Computed values

Within r²SCAN+rVV10, CuYBaTe3 (P21/m, #11) is found to have a stiffness coefficient c11 of 52.2 GPa, a stiffness coefficient c12 of 30.4 GPa, a stiffness coefficient c13 of 26.9 GPa, a stiffness coefficient c22 of 84.1 GPa, a stiffness coefficient c23 of 18.3 GPa and a stiffness coefficient c33 of 68.4 GPa.
Within r²SCAN+rVV10, AuSbSe3 (C2/m, #12) is found to have a stiffness coefficient c46 of -7.8 GPa.
Y4Zn3In (R-3m) was studied in r²SCAN, where its stiffness coefficient c11 equals 123 GPa, its stiffness coefficient c12 equals 42.0 GPa, its stiffness coefficient c13 equals 29.7 GPa, its stiffness coefficient c33 equals 130 GPa, its stiffness coefficient c44 equals 34.1 GPa and its stiffness coefficient c14 equals -13.5 GPa.
Within r²SCAN+U+rVV10, Mo2K3Cl9 (P63/m, #176) (remark: elastically unstable) is found to have a stiffness coefficient c11 of 29.5 GPa, a stiffness coefficient c12 of 15.0 GPa, a stiffness coefficient c13 of 8.3 GPa, a stiffness coefficient c33 of 26.9 GPa and a stiffness coefficient c44 of -3.8 GPa.
Al3Ag4 (P-1, #2) was studied in r²SCAN, where its stiffness coefficient c11 equals 174 GPa, its stiffness coefficient c12 equals 78.5 GPa, its stiffness coefficient c13 equals 73.6 GPa, its stiffness coefficient c22 equals 140 GPa, its stiffness coefficient c23 equals 76.6 GPa and its stiffness coefficient c33 equals 173 GPa.
Within r²SCAN, MgBa2B2S6 (C2/m, #12) is found to have a stiffness coefficient c11 of 96.1 GPa, a stiffness coefficient c12 of 25.4 GPa, a stiffness coefficient c13 of 19.2 GPa, a stiffness coefficient c22 of 140 GPa, a stiffness coefficient c23 of 24.9 GPa and a stiffness coefficient c33 of 55.9 GPa.
C20H28MgNa2O26 (C2/m) was studied in r²SCAN+rVV10, where its stiffness coefficient c11 equals 20.2 GPa, its stiffness coefficient c12 equals 9.6 GPa, its stiffness coefficient c13 equals 13.5 GPa, its stiffness coefficient c22 equals 99.8 GPa, its stiffness coefficient c23 equals 22.3 GPa and its stiffness coefficient c33 equals 42.4 GPa.
Within r²SCAN, GaLa2Ge2 (C2/m, #12) is found to have a stiffness coefficient c11 of 135 GPa, a stiffness coefficient c12 of 19.3 GPa, a stiffness coefficient c13 of 30.1 GPa, a stiffness coefficient c22 of 131 GPa, a stiffness coefficient c23 of 56.9 GPa and a stiffness coefficient c33 of 121 GPa.
ZnSr2Ge2OS6 (P-421m, #113) was studied in r²SCAN, where its stiffness coefficient c11 equals 89.0 GPa, its stiffness coefficient c12 equals 38.1 GPa, its stiffness coefficient c13 equals 26.6 GPa, its stiffness coefficient c33 equals 86.4 GPa, its stiffness coefficient c44 equals 22.1 GPa and its stiffness coefficient c66 equals 26.8 GPa.
Al4Ag2Y3 (C2/m, #12) was studied in r²SCAN, where its stiffness coefficient c44 equals 57.6 GPa, its stiffness coefficient c55 equals 42.9 GPa, its stiffness coefficient c66 equals 57.1 GPa, its stiffness coefficient c15 equals -12.3 GPa, its stiffness coefficient c25 equals 0.7 GPa and its stiffness coefficient c35 equals -15.8 GPa.
Within r²SCAN, Ta5NbW6 (Immm) is found to have a stiffness coefficient c44 of 63.1 GPa, a stiffness coefficient c55 of 90.5 GPa and a stiffness coefficient c66 of 62.7 GPa.
Zn2Au2Ag (C2/m, #12) was studied in r²SCAN, where its stiffness coefficient c46 equals -7.1 GPa.
Within r²SCAN, Zn2Pd3Sc (Cmmm, #65) is found to have a stiffness coefficient c11 of 187 GPa, a stiffness coefficient c12 of 122 GPa, a stiffness coefficient c13 of 118 GPa, a stiffness coefficient c22 of 196 GPa, a stiffness coefficient c23 of 123 GPa and a stiffness coefficient c33 of 188 GPa.
Within r²SCAN, beta-BaB4O7 is found to have a stiffness coefficient c44 of 133 GPa, a stiffness coefficient c55 of 125 GPa and a stiffness coefficient c66 of 142 GPa.
Within r²SCAN+rVV10, Y(OH)2I (P21/m) is found to have a stiffness coefficient c44 of 24.2 GPa, a stiffness coefficient c55 of 17.9 GPa, a stiffness coefficient c66 of 40.3 GPa, a stiffness coefficient c15 of -17.4 GPa, a stiffness coefficient c25 of 2.5 GPa and a stiffness coefficient c35 of -5.9 GPa.
ZnCuY (C2/m, #12) was studied in r²SCAN, where its stiffness coefficient c44 equals 31.9 GPa, its stiffness coefficient c55 equals 31.6 GPa, its stiffness coefficient c66 equals 18.6 GPa, its stiffness coefficient c15 equals 9.5 GPa, its stiffness coefficient c25 equals 13.5 GPa and its stiffness coefficient c35 equals -9.2 GPa.
Within r²SCAN+U, Co4LuBaO7 (Pna21, #33) is found to have a stiffness coefficient c44 of 36.4 GPa, a stiffness coefficient c55 of 41.4 GPa and a stiffness coefficient c66 of 46.2 GPa.
Al4Pt2Ni3 (C2/m, #12) was studied in r²SCAN, where its stiffness coefficient c46 equals -4.1 GPa.
Sr2SnSi (Amm2) was studied in r²SCAN, where its stiffness coefficient c11 equals 80.0 GPa, its stiffness coefficient c12 equals 23.8 GPa, its stiffness coefficient c13 equals 22.1 GPa, its stiffness coefficient c22 equals 78.0 GPa, its stiffness coefficient c23 equals 22.3 GPa and its stiffness coefficient c33 equals 73.7 GPa.
AuY4Te2Se (P2/m, #10) was studied in r²SCAN+rVV10, where its stiffness coefficient c44 equals 45.1 GPa, its stiffness coefficient c55 equals 48.4 GPa, its stiffness coefficient c66 equals 37.0 GPa, its stiffness coefficient c15 equals -18.6 GPa, its stiffness coefficient c25 equals 23.7 GPa and its stiffness coefficient c35 equals 0.7 GPa.
AuBi3 (P21/m) was studied in r²SCAN+rVV10, where its stiffness coefficient c11 equals 54.4 GPa, its stiffness coefficient c12 equals 43.2 GPa, its stiffness coefficient c13 equals 48.2 GPa, its stiffness coefficient c22 equals 74.9 GPa, its stiffness coefficient c23 equals 49.0 GPa and its stiffness coefficient c33 equals 65.4 GPa.
W7V5 (C2/m, #12) was studied in r²SCAN, where its stiffness coefficient c46 equals -2.6 GPa.
Within r²SCAN, Pd8Ge2P (C2/m, #12) is found to have a stiffness coefficient c11 of 198 GPa, a stiffness coefficient c12 of 140 GPa, a stiffness coefficient c13 of 137 GPa, a stiffness coefficient c22 of 244 GPa, a stiffness coefficient c23 of 155 GPa and a stiffness coefficient c33 of 216 GPa.
Within r²SCAN, ordered ScPtIn0.5Ga1.5 (Cm, #8) is found to have a stiffness coefficient c46 of 0.4 GPa.
Within r²SCAN+rVV10, H7IO10S (P-1, #2) is found to have a stiffness coefficient c24 of -3.0 GPa, a stiffness coefficient c25 of -1.9 GPa, a stiffness coefficient c26 of -1.8 GPa, a stiffness coefficient c34 of -3.3 GPa, a stiffness coefficient c35 of -1.2 GPa and a stiffness coefficient c36 of -2.4 GPa.
Within r²SCAN, WUB4 (Pbam, #55) is found to have a stiffness coefficient c11 of 497 GPa, a stiffness coefficient c12 of 66.1 GPa, a stiffness coefficient c13 of 153 GPa, a stiffness coefficient c22 of 520 GPa, a stiffness coefficient c23 of 157 GPa and a stiffness coefficient c33 of 406 GPa.
SrRh2(P2O7)2 (P-1) was studied in r²SCAN, where its stiffness coefficient c44 equals 77.8 GPa, its stiffness coefficient c55 equals 71.9 GPa, its stiffness coefficient c66 equals 35.4 GPa, its stiffness coefficient c14 equals 4.5 GPa, its stiffness coefficient c15 equals 10.8 GPa and its stiffness coefficient c16 equals -24.5 GPa.
Within r²SCAN+U+rVV10, TiSe2O5 (C2/c, #15) is found to have a stiffness coefficient c46 of -17.4 GPa.
InZnNb6 (Cmmm, #65) was studied in r²SCAN, where its stiffness coefficient c11 equals 210 GPa, its stiffness coefficient c12 equals 140 GPa, its stiffness coefficient c13 equals 146 GPa, its stiffness coefficient c22 equals 221 GPa, its stiffness coefficient c23 equals 130 GPa and its stiffness coefficient c33 equals 215 GPa.
Within r²SCAN, ZnMnCr2N (Amm2, #38) is found to have a stiffness coefficient c11 of 256 GPa, a stiffness coefficient c12 of 66.1 GPa, a stiffness coefficient c13 of 61.5 GPa, a stiffness coefficient c22 of 224 GPa, a stiffness coefficient c23 of 78.0 GPa and a stiffness coefficient c33 of 239 GPa.
InRu5Sc6 (Immm, #71) was studied in r²SCAN, where its stiffness coefficient c44 equals 57.0 GPa, its stiffness coefficient c55 equals 76.5 GPa and its stiffness coefficient c66 equals 55.3 GPa.
Pd4Y3La (Pm, #6) was studied in r²SCAN, where its stiffness coefficient c11 equals 123 GPa, its stiffness coefficient c12 equals 83.0 GPa, its stiffness coefficient c13 equals 59.5 GPa, its stiffness coefficient c22 equals 116 GPa, its stiffness coefficient c23 equals 72.9 GPa and its stiffness coefficient c33 equals 101 GPa.